DFT results

| Formula | Space group | Case | Functional | Remark | Result |
|---|---|---|---|---|---|
| Cu$_4$OCl$_2$ | I4/mmm | at 9 GPa | DFT-LDA | doubtful: the gap is so narrow that the bands may be crossed or inverted | calculated smallest direct gap 1.042 eV |
| Fe$_3$N$_4$ | Fd$\bar{3}$m | - | r2SCAN meta-GGA | - | magnetic moment 0.50 μB per atom |